| Formula | System | Theory | Remark | Reverse barrier [eV] |
|---|---|---|---|---|
| Si(111), with one F on each top Si atom | etch step (*Si)2SiF2 + H2O(g) → (*Si)SiF2(OH) + *SiH (H2O breaking the Si-Si back bond; once the site has reacted with 1 F2), 1.15 nm² cell | HSE06-D3(BJ)//r2SCAN+rVV10 | r2SCAN+rVV10 missed its lab check on barriers; a higher saddle may lie on the way; an adsorbed atom starts beneath the surface; other bonds change too; the saddle covers only a later part of the step; the saddle covers only part of the step | 1.34 |